First-principles data

Br₆K₂V [Fm3̄m, no. 225], NM calculation
functional: DFT-r2SCAN
remark: doubtful: it includes the strain energy of another functional's geometry
energy relative to the ferromagnetic start: 385.7 meV per V atom